Calculated properties

When Sc4AgZn2Al (C2) is calculated with BEEF-vdW, the density of states within about 0.4 eV of the Fermi level is 0.851 states/eV per atom.
When AlRe8Ti3 (#156) is calculated with rSCAN (remark: doubtful: the average over energy may be far from the value at the Fermi level itself, and can even change the other way), the density of states within about 0.4 eV of the Fermi level is 0.761 states/eV per atom.
When WTaSSe3 (#164) (at 4 GPa) is calculated with r2SCAN+D3(BJ)-ATM+SOC, the density of states within about 0.4 eV of the Fermi level is 0.309 states/eV per atom.
We ran r2SCAN on Fe2NiRhGe8 (Immm) and found that its density of states within about 0.4 eV of the Fermi level is 0.270 states/eV per atom, its spin polarisation near the Fermi level is 26.94 % and its largest spin moment on one atom is 1.136 μB.
When AlIrCo (#216) (spins 120° spiral) is calculated with LDA, the density of states within about 0.4 eV of the Fermi level is 1.215 states/eV per atom, the largest spin moment on one atom is 1.425 μB and the energy relative to the parallel start is 140.9 meV per Co atom.
We ran PBEsol+SOC on Ni6VGe6 (#191) and found that its density of states within about 0.4 eV of the Fermi level is 0.579 states/eV per atom, its largest spin moment on one atom is 1.436 μB and its largest orbital moment on one atom, in size is 0.017 μB.
We ran LDA on AuCuS (Cmcm) and found that its density of states within about 0.4 eV of the Fermi level is 0.069 states/eV per atom.
When Sc6P2SbAs3 (Cm) is calculated with r2SCAN+D3(BJ)-ATM, the density of states within about 0.4 eV of the Fermi level is 0.150 states/eV per atom.